I-42d CuAlSe2(110) on F-43m BeTe(110) by r2SCAN+rVV10 with HSE06 band edges → valence band offset ΔEv (positive if lower in BeTe) -0.50 eV